{"compound": "manganese(II) fluoride", "space_group": "#29", "method": "r2SCAN+U", "energy relative to the most stable decomposition products [meV/atom]": 7}
{"compound": "thallium bismuth oxide TlBi₁₂O₂₀", "space_group": "#197", "method": "r2SCAN, harmonic", "lowest zone-centre optical mode frequency calculated with r2SCAN (negative if imaginary) [cm-1]": 42, "r2SCAN wavenumber of the highest optical mode at Γ excluding the non-analytical term [cm-1]": 593, "minimum r2SCAN phonon frequency at cell-doubling zone-boundary points (negative if imaginary) [cm-1]": 31, "r2SCAN most negative phonon frequency (0 if no imaginary modes) [cm-1]": 0, "maximum phonon frequency (r2SCAN) [cm-1]": 594, "centre of gravity of the r²SCAN vibrational density of states [cm-1]": 240}
{"compound": "MgMn₄Sc₃Ti₄O₁₆", "space_group": "#10", "method": "r²SCAN", "calculated density [g/cm^3]": 4.25, "crystal binding energy relative to isolated atoms [eV per atom]": 6.25, "DOS at EF [per eV per atom]": 0.135}
{"compound": "iridium tantalum oxide IrTaO₄", "space_group": "#113", "method": "r²SCAN", "bulk modulus [GPa]": 271}
{"compound": "TiTaFeCoAs₂", "space_group": "#31", "system": "(021) surface, nonmagnetic calculation", "method": "r²SCAN", "remark": "may be polar", "γ_surf [J m-2]": 2.19}
{"compound": "Cd₄(BH₄)I₇", "space_group": "#156", "system": "(011̄2) surface", "method": "r2SCAN+rVV10", "γ_surf [J m-2]": 0.18}
{"compound": "GaSbSe", "space_group": "#55", "method": "r2SCAN+D4", "mean atomic volume [Å^3/atom]": 27.9}
{"compound": "HfPt6Sn", "space_group": "R-3m", "method": "r²SCAN", "formation energy per atom [eV per atom]": -0.78}
{"compound": "CdIn3GeN5", "space_group": "P21", "system": "(10-3) surface", "method": "r²SCAN", "γ_surf [J m-2]": 1.43}
{"compound": "intermetallic Y₄Pa₃Bi₇", "space_group": "#12", "method": "r²SCAN", "calculated density [g/cm^3]": 9.29, "energy relative to the most stable decomposition products [meV/atom]": 27, "crystal binding energy relative to isolated atoms [eV per atom]": 4.43, "DOS at EF [per eV per atom]": 0.51}
{"compound": "ThPa3C4", "space_group": "P4/mmm", "method": "r2SCAN+rVV10", "calculated band gap [eV]": 0.00}
{"compound": "LiCd₂Zn₂AlS₆", "space_group": "#1", "method": "r2SCAN+rVV10", "mean atomic volume [Å^3/atom]": 21.1}